Si(100)-(2×1) surface made up of H–Si–Si–OH dimers with all OH groups on one side of the row, band of the antisymmetric Si-O stretch of O bonded to two Si (one mode per cell) at the reacting site after the step O-H* + SiMe3(NMe2) → O-SiMe3* + HNMe2, 1.2 nm² cell / r2SCAN+rVV10 (remark: the product may have lower forms) / ⟨d⟩ of the stretching bonds: 1.649 Å / Cartesian force constant of the bonded pair projected onto the bond axis: 23.1 eV/Å²
NiNbP (Pnma, no. 62), r2SCAN structure, axes b < a < c / LAK / Sharvin conductance per unit area through the (001) plane: 0.189 ×10¹⁵ S/m² / Sharvin conductance per unit area through the (100) plane: 0.170 ×10¹⁵ S/m² / Sharvin conductance per unit area through the (010) plane: 0.173 ×10¹⁵ S/m² / Sharvin conductance per unit area through the (110) plane: 0.176 ×10¹⁵ S/m² / Sharvin conductance per unit area through the (101) plane: 0.187 ×10¹⁵ S/m² / Sharvin conductance per unit area through the (011) plane: 0.178 ×10¹⁵ S/m²
aluminum arsenide (F-43m, no. 216), sulfur on an arsenic site at an antiphase domain boundary lying on (110), after sliding sideways from the ideal structure, charge +1 / HSE06 on r2SCAN geometries (remark: not checked against measurements; the reference site may not be converged) / E_seg at the site nearest the fault plane, negative for binding: 0.569 eV / segregation energy at the lowest-energy site near the fault (negative = bound): -0.113 eV
La7Pd3 (P63mc), r2SCAN structure / r2SCAN+SOC / Sharvin conductance per unit area through the (0001) plane: 0.288 ×10¹⁵ S/m² / Sharvin conductance per unit area through the (10-10) plane: 0.199 ×10¹⁵ S/m² / Sharvin conductance per unit area through the (11-20) plane: 0.203 ×10¹⁵ S/m² / Sharvin conductance per unit area through the (10-11) plane: 0.260 ×10¹⁵ S/m²
dissociation step *(CH3)2NNH2 → *N(CH3)2 + *NH2 on N/Rh(111) with 6.0 N atoms per nm² already on the surface, 1.01 nm² cell / harmonic transition-state theory on r2SCAN+rVV10//rev-vdW-DF2 (remark: the same calculation in rev-vdW-DF2 missed its lab check on clean surfaces' barriers; the layer has a lower arrangement that the search missed; the layer rearranges into a higher form than its reference, and a lower one may exist; the slab's lower magnetic state isn't used) / log10 k_f(200 °C) in s⁻¹: 7.3 / log10 k_f(300 °C) in s⁻¹: 8.6 / log10 k_f(400 °C) in s⁻¹: 9.4 / lg(k_rev/s⁻¹) at 300 °C, site-normalised, unit coverages: 3.8
Σ55 (756)[11-2] symmetric tilt grain boundary in bcc Mo / PBEsol (remark: the same calculation in r2SCAN missed its lab check) / grain boundary energy: 2.056 J/m²
glassy In2O3, O atom (bonded to 4 In; to 3 In without the defect; 2.89 Å from the defect) at interstitial H (charge -1; as H on metal; nearest metals In at 1.7 Å, In at 2.0 Å, In at 3.0 Å, In at 3.1 Å and In at 3.1 Å) / LAK on r2SCAN geometries (remark: such values missed their lab check; a learned potential made the glass; usually not the lowest form at this charge; includes a lasting rearrangement of the glass; the sign means little, as η is near 1) / electric quadrupole coupling constant C_Q of the O-17 nucleus: -1.90 MHz
one potassium atom on a free-standing graphene sheet with a four-atom vacancy (a carbon atom and its three bonded neighbours removed), where it lands, in a periodic sheet of 68 atoms / r2SCAN+rVV10 / work function of the face carrying the atom: 3.88 eV
Pca21 Al:HfO2 (12.5% Al on the cation sublattice, 3.12% compensating V_O on the O sublattice, dopants filling adjacent (001) cation planes in sequence), stress-free, Hf28Al4O62 cell / r2SCAN+rVV10 / cell volume normalized per cation site: 32.65 Å3 / average polar distortion amplitude per anion, measured from the fluorite positions: 0.210 Å
Si-N bond breaking by H2O (H3PO4-assisted, aqueous, Si3N4 cluster model SiF3-NHSiH3), 3 further explicit waters, etchant at 1 mol/L, associative path / ωB97M-V/C-PCM//B3LYP-D4 (remark: this method missed its lab check) / relative Gibbs energy of the pre-reactive complex (25 °C, separated reactants as zero): 23.8 kJ/mol / free energy of intermediate 1 (adduct) at 25 °C with respect to the separated reactants: 18.7 kJ/mol / Gibbs free energy change from the isolated reactants to the second transition state (involving 2 H transfers) at 25 °C: 53.2 kJ/mol / free energy of intermediate 2 (an adduct) with respect to the isolated reactants at 25 °C: -12.3 kJ/mol / Gibbs free energy of TS3 (Si-O bond formation) relative to the separated reactants at 25 °C: 3.5 kJ/mol / G(INT3, adduct) − G(separated reactants) at 25 °C: -22.9 kJ/mol
single Mo adatom on the W(110) surface whose outermost layer is one-quarter Pb / RPBE (remark: the same calculation in r2SCAN+rVV10 missed its lab check on metal adatoms; the adatom is metastable, as it's lower once it enters or rearranges the surface; the added element's arrangement is assumed) / atomic adsorption energy with respect to the isolated atom (negative means binding): -4.224 eV
gas-phase reaction Te(vinyl)Cl → TeCl + vinyl / ωB97M(2)//PBE0-D3(BJ) (remark: not checked against measurements; spin-orbit coupling is treated only roughly) / bond-breaking enthalpy at 298 K: 261.8 kJ/mol
the gas-phase dissociation MoF5(NH2) → MoF4(NH2) + F / B2GP-PLYP-D3(BJ)//ωB97X-D3(BJ) (remark: not checked against measurements) / bond dissociation energy (BDE) at 0 K: 3.28 eV
SiCl3OCH(CH2N(CH3)2)(CH3) adsorbed on Si-terminated NiSi2(111) / RPBE//rev-vdW-DF2 (remark: the same calculation in rev-vdW-DF2 missed its lab check) / binding energy to the surface (negative if bound): 0.16 eV / formation energy (against CH4(g), NH3(g), H2O(g), SiH4(g), HCl(g) and H2(g)): 3.16 eV
gaseous Ir(iPr-amd)(CO)2, name: dicarbonyl(N,N'-diisopropylacetamidinato)iridium / ωB97X-D3(BJ) / zero point energy (ZPE): 7.185 eV
gaseous Mn(MeCp)(CO), name: carbonyl(methylcyclopentadienyl)manganese / B2GP-PLYP-D3(BJ)//ωB97X-D3(BJ) (remark: this method's mean absolute error is over its lab check's limit; spin-contaminated) / ionization energy (adiabatic): 5.73 eV
the aqueous oxidation of the Si-Si bond of SiH2(OH)-SiH2OH (a cluster model of silicon) by peracetic acid, 3 further explicit waters, etchant at 1 mol/L, multistep oxidation / ωB97M-V/C-PCM//B3LYP-D4 (remark: this method missed its lab check) / relative Gibbs energy of the pre-reactive complex (25 °C, separated reactants as zero): 22.3 kJ/mol / free energy of TS1 with respect to the isolated reactants at 25 °C (Si–O formation with 2 H transfers): 71.9 kJ/mol / G(adduct intermediate) − G(separated reactants) at 25 °C: 68.3 kJ/mol / relative Gibbs energy of TS2 at 25 °C (forming Si–O, breaking Si–Si and O–O, separated reactants = 0): 78.7 kJ/mol / product-complex free energy at 25 °C, referenced to the free reactants: -564.3 kJ/mol
4H-silicon carbide, Na-on-Si substitution, on the 2a site with 4 C neighbours at a mean 1.88 Å, with the pure elements as reservoirs / HSE06 (remark: not checked against measurements) / formation energy E_f of the defect with charge -3 for a Fermi level at the top of the valence band: 12.96 eV
ruthenium interstitial in amorphous Al2SiO5, charge +2, mean over cells' lowest sites / r²SCAN (remark: a learned potential made the glass) / q_Bader(Ru): 1.23 e / M_tot: 3 μ_B
hydroxylated anatase TiO2(001), with 4.7 terminal OH per nm², reaction (O)2TiCl2* + H2O → (O)2TiCl(OH)* + HCl (co-reactant's ligand exchange; following O-H* + TiCl4 → O-TiCl3* + HCl and then O-H* + O-TiCl3* → (O)2TiCl2* + HCl; the grafted Ti is bonded to two O of the surface), 1.28 nm² cell / transition-state theory on RPBE//r2SCAN+rVV10 (remark: r2SCAN+rVV10 missed its lab check on barriers; the products lie above the transition state) / log rate (base 10, s⁻¹ per free site) with the gas at 1 Torr as the initial state, at 100 °C: -1.7 / log rate (base 10, s⁻¹ per free site) with the gas at 1 Torr as the initial state, at 200 °C: -1.1 / log rate (base 10, s⁻¹ per free site) with the gas at 1 Torr as the initial state, at 300 °C: -0.7 / log rate (base 10, s⁻¹ per free site) with the gas at 1 Torr as the initial state, at 400 °C: -0.4
dissociation of adsorbed SiHBr2 into SiHBr* and Br* on Si-terminated TaSi2(10-12) / harmonic transition-state theory on optB88-vdW//rev-vdW-DF2 (remark: the same calculation in rev-vdW-DF2 missed its lab check on barriers; the surface itself rearranges; no saddle was found on the path) / lg(k_rev/s⁻¹) at 300 °C, site-normalised, unit coverages: 5.7
IrAl(110) (CsCl prototype) with randomly placed, subsequently annealed O atoms at an areal density of 15.8 per nm², mean of 2 samples, 101 Å² surface cell / r²SCAN (remark: not checked against measurements; a wider cell would probably scatter more) / fraction of reflected electrons with conserved in-plane wavevector: 0.76 / fraction of electron reflection that is interband: 0.13
boron arsenide (F-43m, no. 216), (111) coherent twin boundary, a rotation twin, under 2% tensile biaxial strain in the plane, repeated every 36 Å / TASK on r2SCAN geometries (remark: not checked against measurements; a shift away from the gap comes only from the repetition) / calculated narrowing of the energy gap E_g: -0.037 eV / valence-band offset relative to the perfect crystal (positive when the edge is higher): -0.010 eV / conduction-band-edge shift with respect to the defect-free crystal, ΔE_CBM: 0.027 eV
rutile TiO2 with 1 Al for Ti and 1 F for O in 8 formula units, lowest arrangement found, (001) film at 0% biaxial strain, space group Cm, the ideal rutile cell's axes a ≤ b / LDA (remark: not checked against measurements) / lattice constant a: 4.537 Å / cell length b: 4.537 Å / c-axis lattice constant: 2.914 Å / V per formula unit: 30.00 Å3 / greatest deviation of any interaxial angle from 90°: 0.8 deg
RuCp2 adsorbed on hydroxylated α-Al2O3(0001), with 15.3 bridging OH per nm², coverage 0.73 per nm², intact / HSE06-D3//r2SCAN+rVV10 (remark: not checked against measurements) / ΔE_ads (negative means binding): -0.92 eV
saddle point of the gas-phase MoF6 + c-(NHSiH2NHSiH2) → Mo(NHSiH2NHSiH2F)F5 reaction, singlet path; second reactant: a molecular model of a silazane ring of two Si; surface modeled: silicon nitride / ωB97X-D3(BJ) / length of the forming Si–F bond: 2.00 Å / Si–F Mayer bond order (forming bond): 0.39
one excess Rh atom in hydrogenated a-SiN at 20 at.% H, charge -1, Fermi level at mid-gap, mean over cells' lowest sites / r2SCAN+rVV10 on r2SCAN geometries (remark: not checked against measurements; the glass is a bond-switching model; the glass settled further in some cells) / solution energy referenced to bulk Rh: 1.23 eV / solution energy relative to an isolated Rh atom: -4.56 eV
hydroxylated monoclinic ZrO2(-111), with 4.5 bridging OH per nm², reaction O-H* + Ru(PhEt)(Et-chd) → O-Ru(PhEt)(Et-chd·H)* (Ru(PhEt)(Et-chd) = (1-ethyl-1,4-cyclohexadiene)(ethylbenzene)ruthenium), 1.33 nm² cell, gas at 10 Pa / transition-state theory on rev-vdW-DF2//r2SCAN+rVV10 (remark: this method missed its lab check on sticking probabilities; a lower path may exist; the product can fall back, so it assumes a further step that takes 1 s; with estimated vibrations) / base-10 logarithm of the per-site net rate in s⁻¹ at 150 °C, assuming no competing reactions: -16.1 / base-10 logarithm of the per-site net rate in s⁻¹ at 250 °C, assuming no competing reactions: -16.0 / base-10 logarithm of the per-site net rate in s⁻¹ at 350 °C, assuming no competing reactions: -15.9 / base-10 logarithm of the per-site net rate in s⁻¹ at 450 °C, assuming no competing reactions: -15.8
titanium trialuminide(2 1 3) (I4/mmm, no. 139), outer planes as cut: Al/Al/Ti/Al at depths of 0.0/0.4/0.7/1.1 Å, axes: 3.8 × 3.8 × 8.6 Å / RPBE//rev-vdW-DF2 (remark: not checked against measurements) / surface energy (at mid-range chemical potentials): 1.48 J/m²
clean C54 TiSi2(001) surface, C atom (in C2H5; bonded to 3 H and C, and to Ti of the surface) of reacted GaEt3 (split into C4H10Ga (on Si and Ti) and C2H5 (on Si and Ti)), coverage 0.64 per nm² / r2SCAN+rVV10 (remark: the thin slab distorts; the surface is metastable, as it has a lower form; other products may be lower) / distance from C to its nearest bonded H neighbour: 1.09 Å / largest bond length d(C–H): 1.11 Å / internuclear distance of the carbon-carbon bond: 1.53 Å / C–Ti(surf) bond length: 2.68 Å / perpendicular height above the outermost heavy atom of the adsorbate-free substrate: 2.5 Å
amorphous HfO2 film surface with an areal OH density of 6.7/nm², reaction O-H* + HfI4 → O-HfI3* + HI at a full inhibitor layer of trimethoxy(propyl)silane (bound by Si(nPr)(OMe)3 + H* → SiC5H13O2* + CH4O; 2.5 per nm²), less one molecule per cell,, 1.19 nm² cell / HSE06-D3(BJ)//r2SCAN+rVV10 (remark: not checked against measurements; one patch of a glass that a learned potential made) / ΔE_rxn (separated reactants → separated products): -1.21 eV
Ne–Au pair (neutral atoms, isolated), lowest electronic state found, classical scattering by the repulsive part of the potential, by centre-of-mass energy / scalar-relativistic r2SCAN (remark: not checked against measurements) / momentum-transfer cross section at 100 eV: 3.54 Å² / momentum-transfer cross section at 300 eV: 2.15 Å² / momentum-transfer cross section at 1000 eV: 1.11 Å² / momentum-transfer cross section at 3000 eV: 0.549 Å²